DFT results

At the GW (G0W0@PBEsol) level, MgZnCd3STe4 (Cc) shows a theoretical band gap E_g of 1.49 eV. At the LDA level, a Ga substitutional on Al in AlPtNb6 (Pm-3) (1 in 4) shows a density of states within about 0.4 eV of the Fermi energy of 1.185 states/eV per atom. At the HISS level, the Al4InAsSb4 (11-20) surface (R3m) (6.5 Å film) (remark: doubtful: it includes the strain energy of another functional's geometry) shows a surface energy σ of 0.66 J m-2. At the PBEsol level, the Pt4Rh4Mo (100) surface (I4/mmm) (8.2 Å film) shows a WF of 5.27 eV. At the LDA+U+SOC level, the (0001) surface of Li2NiO2 (P-3m1) (9.9 Å film) shows a theoretical band gap E_g of 2.34 eV. According to vdW-DF, Ba substituting for Sr (4-fold site) in Sr9CaSi6 (C2/m) (1 in 18) has a density of states within about 0.4 eV of the Fermi energy of 0.488 states/eV per atom. At the HISS+SOC level, a (010) film of LaPTe (about 8 Å thick (on the ordered crystal's own axes), with S for the outermost Te) shows a theoretical direct gap E_g,dir of 0.413 eV. According to r2SCAN, the InZnLa2 (110) surface (P4/mmm) (5.3 Å film) has a mean nearest-neighbour (NN) spacing of 3.190 Å, a z_max − z_min of the slab's atomic positions of 3.047 Å and a shortest interatomic distance d_min of 3.147 Å. At the PBEsol level, the (010) facet of trisilver tetroxide (Ag3O4) (P21/c) (13.8 Å film) shows a surface energy σ of 1.06 J m-2. According to LDA, HgCd2SnSe4 (I-4) (remark: doubtful: it includes the strain energy of another functional's geometry) has an alloy formation enthalpy from the I-42m parent compounds SnHg3Se4 and SnCd3Se4 of 2.413 meV per atom. At the HSE06 level, the (110) surface of Sc3CoZn2 (P4/mmm) (9.0 Å film) (remark: doubtful) shows a WF of 3.74 eV. At the vdW-DF2 level, the (001) facet of chromium dibromide (CrBr2) (P42/mnm) (7.5 Å film) shows a magnetization M of 1.33 μB per atom. According to PBEsol, InNi2Sc2 (P4/mbm) (remark: doubtful) has a density of states within about 0.2 eV of the Fermi energy of 0.757 states/eV per atom. According to r2SCAN+SOC, the (010) surface of BaMgF4 (Cmc21) (14.6 Å film) (remark: doubtful: it includes the strain energy of another functional's geometry) has a surface energy σ of 0.37 J m-2. At the LDA level, TaTiSr2O6 (Fm-3m) shows a density of states within about 0.4 eV of the Fermi energy of 0.200 states/eV per atom. At the r2SCAN level, a neutral N vacancy (site 2 of 2) in Ti8CN3 (P-4m2) (24-atom cell) shows an average displacement of first-nearest-neighbor atoms away from the defect site of 0.031 Å and a greatest distance moved by any host atom of 0.082 Å. According to r2SCAN, an Ag substitutional on Si (site 1 of 2) in 4H-carborundum (6.25% Ag) (remark: doubtful: the moment doesn't fit the electron count, so bands are partly filled on this k-mesh) has a net μ_spin per cell of 1.433 μ_B and a largest local spin magnetic moment μ_spin of 0.226 μ_B. At the PBEsol level, a neutral vacant Al site (site 3 of 3) in Al3Ga3ScN7 (Cm) (42-atom cell, from the pure elements) (remark: doubtful) shows an E_f of 9.38 eV. At the r2SCAN+D3(BJ) level, a sheet of PtNb2S6 (C2/m) (1 layer) shows a mean nearest-neighbour (NN) spacing of 2.398 Å, a height difference Δz between the highest and lowest atoms of 3.644 Å, an a-axis length of 3.275 Å and a lattice constant b of 18.10 Å. According to r2SCAN, the Ga2NbZr3C2 (11-20) surface (P3m1) (8.1 Å film) has a mean nearest-neighbour (NN) spacing of 2.283 Å, a z_max − z_min of the slab's atomic positions of 6.661 Å and a shortest interatomic distance d_min of 2.066 Å. According to LDA, the AlMnSi (001) surface (P4/nmm) (11.4 Å film) has a density of states within about 0.2 eV of the Fermi energy of 0.679 states/eV per atom, a spin polarisation of the electronic states near the Fermi level of -32.77 % and a largest local spin magnetic moment μ_spin of 1.879 μ_B. According to BEEF-vdW, a neutral Ag vacancy in MgY3Ag4 (P4/mmm) (32-atom cell) has a density of states within about 0.4 eV of the Fermi energy of 0.830 states/eV per atom. According to PBEsol, La5As4Bi (I4/mmm) (remark: without LO-TO splitting) has a highest optical phonon frequency at Γ of 177 1/cm. At the HSE06 level, a neutral F vacancy in MgMnVP2O8F2 (P-1) (30-atom cell) shows a theoretical gap between the highest occupied and lowest unoccupied levels of 1.212 eV, a net μ_spin per cell of 13 μ_B and a largest local spin magnetic moment μ_spin of 4.549 μ_B.